Simulation summary

When the reaction NH3(g) + C2H5* → NH2* + C2H6(g) (exchange with a surface group; the molecule's H atom bonds to the surface group's C atom, and the rest of the molecule stays on the surface) at a surface Ga atom on otherwise clean GaN(11-20) (a neighbouring N bears H, 1.14 nm² cell) is calculated with transition-state theory on HSE06-D3(BJ)//r2SCAN+rVV10 (remark: not checked against measurements; the barrier may be largely the molecule's release from another site; the products lie above the transition state), the log10(rate/s⁻¹) per free site from the gas at 1 Torr, 700 °C is 1.8, the log10(rate/s⁻¹) per free site from the gas at 1 Torr, 900 °C is 2.0 and the log10(rate/s⁻¹) per free site from the gas at 1 Torr, 1100 °C is 2.1.
We ran G0W0@ωB97X-D3(BJ)//ωB97X-D3(BJ) on gaseous WH2F4 (name: tetrafluorodihydridotungsten) (remark: not checked against measurements) and found that its ionization energy of occupied level 1, counted from the highest, degenerate levels grouped is 12.0 eV, its ionization energy of occupied level 2, counted from the highest, degenerate levels grouped is 14.8 eV, its ionization energy of occupied level 3, counted from the highest, degenerate levels grouped is 15.0 eV, its ionization energy of occupied level 4, counted from the highest, degenerate levels grouped is 15.5 eV, its ionization energy of occupied level 5, counted from the highest, degenerate levels grouped is 16.0 eV and its ionization energy of occupied level 6, counted from the highest, degenerate levels grouped is 16.4 eV.
We ran DD-PBE0 on r2SCAN geometries on an extra Ru atom in amorphous CaMgSi2O6 (charge +1, Fermi level at mid-gap, mean over cells' lowest sites) (remark: not checked against measurements; a learned potential made the glass) and found that its E_sol vs. isolated Ru atom is -2.43 eV.
We ran ωB97M-V/SMD//B3LYP-D4 with 12 explicit outer waters on [Cr(C₅H₇O₂)(OH)(H₂O)₃]+ (solvent: water) (octahedral, quartet, ligand bound by 2 carbonyl O; ligand, in any protonation state: acetylacetonate) and found that its total outer-water charge (IAO) is 0.22 e.
When Li substituting for Ta in amorphous Ta₅₀N₃₂O₁₈ (averaged over sites) is calculated with DFT-r2SCAN (remark: not checked against measurements; a learned potential made the glass), the substitution energy with bulk Li and bulk Ta as reference states is -0.39 eV.
We ran r2SCAN+rVV10 on a single Co adatom on one layer of pseudomorphic Ru on Mo(110) (remark: probably depends on the cell's size; the added element's arrangement is assumed) and found that its nearest-neighbor Ru distance at the saddle point of the minimum-barrier hop is 2.30 Å, its adatom z coordinate at the saddle point of the easiest hop, with the clean surface's topmost atom at z = 0 is 1.06 Å, its net atomic charge from Bader analysis at the saddle of the easiest hop is 0.12 e and its adatom local spin magnetic moment, magnitude, by Hirshfeld analysis at the saddle of the minimum-barrier hop is 1.98 μ_B.
When vanadium at the Hf position in hafnon (hafnium orthosilicate) (overall spin moment 2 μB when the defect charge is -1, 3 μB when it is -2) is calculated with DD-r2SCAN (remark: such values missed their lab check), the vertical optical emission energy, conduction band to defect, charge -1 before capture is 1.53 eV, the vertical optical transition energy for electron ionization at q = -2 is 4.13 eV, the vertical luminescence energy for valence-band hole capture, initial defect charge -2 is 4.46 eV and the optical ionization energy (vertical) for hole detrapping from charge -1 is 7.06 eV.
When Se at the P position paired with a H interstitial defect in indium(III) phosphide (ground-state structure at each charge state q) is calculated with DFT-r2SCAN (remark: the pair may not be bound), the (0/2+) thermodynamic transition level above the valence band edge is 0.55 eV, the pressure coefficient of ε(+2/0) − E_V is -43 meV/GPa and the pressure derivative of the (+2/0) level depth below the conduction-band minimum is 128 meV/GPa.
When C at the S position paired with Cl at the S position in molybdenite (molybdenum disulphide) in P6₃/mmc (2H polytype, at the measured lattice, charge +1, atom: Mo with 1 C at 2.01 Å, 4 S at 2.40 to 2.41 Å and 1 Cl at 2.52 Å, 2.0 Å from the defect) is calculated with PBEsol ΔSCF on r2SCAN geometries (remark: such values missed their lab check, which had only other elements), the binding-energy shift of the Mo 3d photoemission peak from its position in the defect-free material is 0.34 eV.
We ran r2SCAN on HSE06 geometries on N at the O position paired with N at the O position in zircon (ZrSiO₄) (charge +1, spin 1/2, about C1 symmetry, nucleus: Zr with 6 O at 2.06 to 2.42 Å and 2 N at 2.16 to 2.25 Å, 2.16 Å from the atom with the most spin) (remark: a lower, rearranged state exists; the isotropic part lacks core polarization; in a test radical the isotropic part was over 25% off the all-electron value) and found that its axial hyperfine parameter b of ⁹¹Zr (defined by A∥ = a + 2b) is -2.53 MHz.
We ran PBEsol on r2SCAN geometries on K migration by the vacancy mechanism in Ti in P63/mmc (on Ti's site, paired with a vacancy of Ti) (remark: not checked against measurements; a structure wasn't relaxed in its final electronic state) and found that its migration energy for three-dimensional diffusion is 1.27 eV, its maximum saddle-point energy of the dopant-moving jumps, with the lowest dopant–vacancy pair as zero is 1.28 eV and its solute–vacancy binding energy (positive = attractive) is 1.13 eV.
We ran LAK on r2SCAN geometries on an O atom (bonded to 2 In and 1 Ga; 2.55 Å from the defect) at an O vacancy holding one H (charge -1; as H on metal; the missing O was bonded to 2 In and 1 Ga; nearest metals In at 1.8 Å, In at 1.8 Å, Ga at 2.1 Å, In at 3.1 Å and Ga at 3.2 Å) in amorphous In-Ga-Zn oxide (In:Ga:Zn = 4:2:3) (remark: such values missed their lab check; a learned potential made the glass; it may ionize in a larger cell; metals trap two of the electrons, and in HSE06 such forms are almost never as stable as charge +1) and found that its C_Q(¹⁷O) is 3.76 MHz.
We ran HSE06 on r2SCAN geometries on an O atom (bonded to 1 Ga and 2 Zn at 1.82 to 2.00 Å) in amorphous Ga-Zn oxide (Ga:Zn = 1:1) (defect-free, quenched sample 6) (remark: such values missed their lab check; a learned potential made the glass) and found that its C_Q(¹⁷O) is 5.60 MHz.
When In on Hf's site near the interface of amorphous HfO2 on amorphous InGa3Zn2O8 (1.4 Å into the amorphous HfO2 from interface 2, at a site bonded to 6 O) is calculated with HISS (remark: one site in one model; involves a charge at which the stack's own anions bond to each other; not converged with the cell's size; the same calculation in HSE06 missed its lab check), the thermodynamic charge-state transition energy (+1/-1) measured from the valence band top of amorphous InGa₃Zn₂O₈ is 1.71 eV.
We ran r2SCAN+rVV10//rev-vdW-DF2 on H loss from adsorbed HCOOH to give HCOO* and H* on Rh(111) after preadsorption of 1.3 C5H5 per nm² (surface cell area 1.57 nm²) (remark: the same calculation in rev-vdW-DF2 missed its lab check on clean surfaces' barriers; the slab's lower magnetic state isn't used) and found that its energy barrier for the surface reaction from the adsorbed initial state is 0.24 eV and its reverse E_a relative to isolated adsorbed products is 1.21 eV.
We ran DFT-HSE06 on O interstitial near the amorphous Al₂O₃/amorphous InGaZnO₄ interface (d = 0.9 Å from interface 2 into a-Al₂O₃, bonding: 2 O (q = +2), 3 Al (q = -2)) (remark: one site in one model; a metastable level; this method missed its lab check; includes rebonding) and found that its ε_vert(-2→-1) − E_VBM(a-InGaZnO₄) is 0.43 eV, its E_relax after vertical transition (-2 → -1) is 1.39 eV and its ΔQ = (Σ m_i ΔR_i²)^½ between charge states -1 and -2 is 7.8 amu^½ Å.